Task: estimate the r2SCAN+U result for BaLaMnO4 [Pnma].
Answer: ΔH_f -3.01 eV/atom

Task: estimate the r2SCAN+U result for Y2MgCoO6 [R-3].
Answer: ΔH_f -2.86 eV/atom